Simulation summary

Crystal  Symmetry  System  Theory  Remark  Result
Hf3ZrO8  P-4m2  -  PBE  -  computed lowest direct bandgap 4.359 eV
CaLa2TiO6  P21/c  ε_[010] = +0.75%, uniaxial  PBEsol  -  cell volume per atom 13.4 Å³ per atom
zirconium titanate (ZrTiO4)  P-4m2  external pressure of 12 GPa  rigid-ion Morse (force field)  -  lowest q = 0 optical phonon frequency ν_opt (minus sign if imaginary) -148.1 cm-1
Pt3S2Se4  C2/m  C2/m configuration, 50% heteroatomic pairs  r²SCAN+rVV10  doubtful  D(E) averaged from about 0.2 eV below to about 0.2 eV above EF 0.129 states/eV per atom